crystal; space group; case; method; result
TlAu3O6; C2/m; sheet, 2 layers; r2SCAN+D3(BJ); E_vac − E_CBM 5.1 eV
ZrHgS2; R-3m; (11-20) surface, 5.4 Å film; GW (G0W0@r2SCAN); calculated direct band gap 2.814 eV
CaGa₂Al₂; P4/nmm, No. 129; (100) surface, 4.3 Å thick; hybrid DFT (HSE06); workfunction 3.9 eV
Rb₂KNb₃O₉; P3m1, No. 156; -; hybrid DFT (HSE06); formation energy -2.5 eV atom⁻¹
CaCd₃Zn₂N₂As₂; Pm, No. 6; -; DFT (r2SCAN); "density 6.246 g/cc; mean nearest-neighbour (NN) spacing 2.207 Å; unit-cell parameter a 6.718 Å; unit-cell parameter b 3.746 Å; cell length c 7.609 Å; cell angle beta (conventional cell) 107.8 degrees"
FrAsSe₃; P2₁, No. 4; -; DFT (r2SCAN); formation energy -0.6 eV atom⁻¹
CuBiS₂; R3̄m, No. 166; (101̄0) surface, 10.8 Å thick; DFT (PBEsol); workfunction 5.2 eV
HfTiPt₂Se₈; P2/m, No. 10; neutral Se vacancy (V_Se) (site 2 of 4), 24-site supercell, all Δμ = 0 relative to the elemental phases; r2SCAN+D3(BJ); defect formation energy 2.2 eV